DFT results

We ran r²SCAN on Li2HfN2 [P-3m1] and found that its volume is 9.9 A^3/atom.

When MgB2C2 [P2221] is calculated with GGA-PBEsol, the volume is 9.4 A^3/atom.

When Ba3AlTe4Br [I4/mcm] is calculated with r2SCAN+rVV10, the volume is 35.5 A^3/atom.

When AcVO4 [Cmce] is calculated with r²SCAN, the volume is 16.2 A^3/atom.

We ran r2SCAN+rVV10 on CsPa3O2N4 [C2/c] and found that its volume is 17.9 A^3/atom.

We ran r2SCAN+D4 on LiB20N20 [P-1] and found that its volume is 8.7 A^3/atom.

When Ba4La2Cu5TaO14 [P4/mbm] is calculated with r²SCAN, the volume is 14.3 A^3/atom.

When Cu10Al11SiO23F [Pm] is calculated with r2SCAN+U+rVV10, the volume is 9.8 A^3/atom.